Simulation summary

crystal & system & functional & remark & result \\
\hline
CH₃CH₂I* → C₂H₅* + I* on acac-precovered Rh(111) (1.9 acac/nm²) & 1.57 nm² cell, acac: acetylacetonate & harmonic transition-state theory on RPBE//rev-vdW-DF2 & the reactant is unbound in this method, so this means little & base-10 logarithm of the forward reaction rate constant in s⁻¹ at 200 °C 6.4; base-10 logarithm of the forward reaction rate constant in s⁻¹ at 300 °C 7.5; base-10 logarithm of the forward reaction rate constant in s⁻¹ at 400 °C 8.4 \\
loss of one F atom from adsorbed MoF₅ to the Mo(110) surface, leaving MoF₄* and F*, at a CO precoverage of 10.7 per nm² & cell cross-section 1.12 nm^2 & harmonic transition-state theory on rev-vdW-DF2 & this method missed its lab check on clean surfaces' barriers; may be too fast, as any rise to the separated fragments isn't counted & base-10 logarithm of the forward reaction rate constant in s⁻¹ at 200 °C 9.5; base-10 logarithm of the forward reaction rate constant in s⁻¹ at 300 °C 10.0; base-10 logarithm of the forward reaction rate constant in s⁻¹ at 400 °C 10.3 \\
surface reaction NH₃* → NH₂* + H* over Ru(101̄5) at a chd coverage of 1.2 per nm² & 1.69 nm² cell, chd: 1,3-cyclohexadiene & harmonic transition-state theory on optB88-vdW//rev-vdW-DF2 & the same calculation in rev-vdW-DF2 missed its lab check on clean surfaces' barriers & base-10 logarithm of the forward reaction rate constant in s⁻¹ at 200 °C 3.0; base-10 logarithm of the forward reaction rate constant in s⁻¹ at 300 °C 4.6; base-10 logarithm of the forward reaction rate constant in s⁻¹ at 400 °C 5.7; log10 of the reverse rate constant in s⁻¹ at 300 °C, per site at unit coverages -0.9 \\
PF₃(ads) → PF₂(ads) + F(ads) on CoSi₂(110) with mixed Co/Si termination & - & harmonic transition-state theory on rev-vdW-DF2 & this method missed its lab check on barriers & base-10 logarithm of the forward reaction rate constant in s⁻¹ at 200 °C 3.6; base-10 logarithm of the forward reaction rate constant in s⁻¹ at 300 °C 5.1; base-10 logarithm of the forward reaction rate constant in s⁻¹ at 400 °C 6.3; log10 of the reverse rate constant in s⁻¹ at 300 °C, per site at unit coverages 5.2; common logarithm of the reaction probability per molecule striking the surface from the gas at 300 °C -0.1 \\
reaction TiI* → Ti* + I* on Al-terminated γ-TiAl(110) precovered with 17.5 Al per nm² & cell cross-section 1.37 nm^2 & harmonic transition-state theory on RPBE//rev-vdW-DF2 & - & base-10 logarithm of the forward reaction rate constant in s⁻¹ at 200 °C 1.2; base-10 logarithm of the forward reaction rate constant in s⁻¹ at 300 °C 3.1; base-10 logarithm of the forward reaction rate constant in s⁻¹ at 400 °C 4.5; log10 of the reverse rate constant in s⁻¹ at 300 °C, per site at unit coverages 9.8 \\
reaction Ir(Me-amd)(CO)2* → Ir(Me-amd)(CO)* + CO* on Ir(111) precovered with 5.0 C2H5 per nm² & 1.61 nm² cell, Me-amd: N,N'-dimethylacetamidinate & harmonic transition-state theory on optB88-vdW//rev-vdW-DF2 & the same calculation in rev-vdW-DF2 missed its lab check on clean surfaces' barriers; may be too fast, as any rise to the separated fragments isn't counted & base-10 logarithm of the forward reaction rate constant in s⁻¹ at 200 °C 9.7; base-10 logarithm of the forward reaction rate constant in s⁻¹ at 300 °C 10.4; base-10 logarithm of the forward reaction rate constant in s⁻¹ at 400 °C 10.9; log10 of the reactive sticking probability at 300 °C, assuming no blocking by the layer -0.4 \\
the reaction Ti(CH3CH(CH2)O)* → Ti* + CH3CH(CH2)O* on Si/Ti-terminated Ti5Si3(0001) & - & harmonic transition-state theory on r2SCAN+rVV10//rev-vdW-DF2 & the same calculation in rev-vdW-DF2 missed its lab check on barriers; run without spin, with rev-vdW-DF2's change with spin added; the barrier may be too low, as DFT didn't follow the whole path & base-10 logarithm of the forward reaction rate constant in s⁻¹ at 200 °C -2.5; base-10 logarithm of the forward reaction rate constant in s⁻¹ at 300 °C 0.2; base-10 logarithm of the forward reaction rate constant in s⁻¹ at 400 °C 2.1 \\
the reaction Cu(dmap)2* → Cu(dmap)* + dmap* on Al/Cu-terminated η2-CuAl(001) (axes b < c < a) & dmap: 1-dimethylamino-2-propoxide & harmonic transition-state theory on rev-vdW-DF2 & this method missed its lab check on barriers; the saddle has no imaginary mode on a rigid slab; it probably has a faster way to split & base-10 logarithm of the forward reaction rate constant in s⁻¹ at 200 °C 8.0; base-10 logarithm of the forward reaction rate constant in s⁻¹ at 300 °C 9.1; base-10 logarithm of the forward reaction rate constant in s⁻¹ at 400 °C 9.9; log10 of the reverse rate constant in s⁻¹ at 300 °C, per site at unit coverages 2.4; common logarithm of the reaction probability per molecule striking the surface from the gas at 300 °C 0.0 \\
C2* decomposition to 2 C* over RuAl(110) with mixed Al–Ru termination & - & harmonic transition-state theory on RPBE//rev-vdW-DF2 & - & base-10 logarithm of the forward reaction rate constant in s⁻¹ at 200 °C -0.7; base-10 logarithm of the forward reaction rate constant in s⁻¹ at 300 °C 1.7; base-10 logarithm of the forward reaction rate constant in s⁻¹ at 400 °C 3.4; log10 of the reverse rate constant in s⁻¹ at 300 °C, per site at unit coverages -6.6 \\
reaction TiCpCl3* → TiCpCl2* + Cl* on Si-terminated C54-TiSi2(111) precovered with 17.6 Ti per nm² & cell cross-section 1.36 nm^2 & harmonic transition-state theory on rev-vdW-DF2 & this method missed its lab check on clean surfaces' barriers; the program warned about an electronic state; an adsorbed state may be short-lived; it may split as it lands; may be too fast, as any rise to the separated fragments isn't counted & base-10 logarithm of the forward reaction rate constant in s⁻¹ at 200 °C 11.8; base-10 logarithm of the forward reaction rate constant in s⁻¹ at 300 °C 11.9; base-10 logarithm of the forward reaction rate constant in s⁻¹ at 400 °C 12.0 \\
TaBr₅(ads) → TaBr₄(ads) + Br(ads) on Si-terminated TaSi₂(101̄2), CH₃-precovered at 6.5 nm⁻² & cell cross-section 1.53 nm^2 & harmonic transition-state theory on r2SCAN+rVV10//rev-vdW-DF2 & the same calculation in rev-vdW-DF2 missed its lab check on clean surfaces' barriers; the surface itself rearranges; the saddle has no imaginary mode on a rigid slab; the layer rearranges into a higher form than its reference, and a lower one may exist; getting through the layer probably has a higher barrier; may be too fast, as any rise to the separated fragments isn't counted & base-10 logarithm of the forward reaction rate constant in s⁻¹ at 200 °C 5.9; base-10 logarithm of the forward reaction rate constant in s⁻¹ at 300 °C 6.7; base-10 logarithm of the forward reaction rate constant in s⁻¹ at 400 °C 7.2 \\
(CH₃)₃CNH(ads) → CH₃C(CH₃)NH(ads) + CH₃(ads) on mixed-terminated (Hf/N) HfN(100) & - & harmonic transition-state theory on RPBE//rev-vdW-DF2 & - & base-10 logarithm of the forward reaction rate constant in s⁻¹ at 200 °C -1.8; base-10 logarithm of the forward reaction rate constant in s⁻¹ at 300 °C 0.8; base-10 logarithm of the forward reaction rate constant in s⁻¹ at 400 °C 2.6; log10 of the reverse rate constant in s⁻¹ at 300 °C, per site at unit coverages -1.3 \\
CH₃C(CH₂)NC(CH₃)NCH(CH₂)CH₂* → CH₂CH(CH₂)NC(CH₃)NC(CH₂)CH₂* + H* on the Al-terminated NiAl(100) surface & - & harmonic transition-state theory on r2SCAN+rVV10//rev-vdW-DF2 & the same calculation in rev-vdW-DF2 missed its lab check on barriers & base-10 logarithm of the forward reaction rate constant in s⁻¹ at 200 °C 6.6; base-10 logarithm of the forward reaction rate constant in s⁻¹ at 300 °C 7.8; base-10 logarithm of the forward reaction rate constant in s⁻¹ at 400 °C 8.6; log10 of the reverse rate constant in s⁻¹ at 300 °C, per site at unit coverages 1.7 \\
MoOI* → MoI* + O* on the Mo/Si-terminated (110) surface of tetragonal MoSi₂ & - & harmonic transition-state theory on r2SCAN+rVV10//rev-vdW-DF2 & the same calculation in rev-vdW-DF2 missed its lab check on barriers; the saddle has no imaginary mode on a rigid slab & base-10 logarithm of the forward reaction rate constant in s⁻¹ at 200 °C -0.7; base-10 logarithm of the forward reaction rate constant in s⁻¹ at 300 °C 1.6; base-10 logarithm of the forward reaction rate constant in s⁻¹ at 400 °C 3.3; log10 of the reverse rate constant in s⁻¹ at 300 °C, per site at unit coverages 8.5 \\
reaction (Cp)* → cyclo[CCHCHCHCH]* + H* on Si-terminated HfSi(210) (axes b < c < a) & - & harmonic transition-state theory on optB88-vdW//rev-vdW-DF2 & the same calculation in rev-vdW-DF2 missed its lab check on barriers & base-10 logarithm of the forward reaction rate constant in s⁻¹ at 200 °C -1.7; base-10 logarithm of the forward reaction rate constant in s⁻¹ at 300 °C 0.8; base-10 logarithm of the forward reaction rate constant in s⁻¹ at 400 °C 2.6; log10 of the reverse rate constant in s⁻¹ at 300 °C, per site at unit coverages 1.5 \\